Simulation summary

Compound, Space group, Method, Formation energy [eV/atom]
GaInP2, "P3m1, #156", PET-OMat-S (machine-learned potential), -0.29
LaGeSi, "P63/mmc, #194", PET-OMAD-S (machine-learned potential), -0.64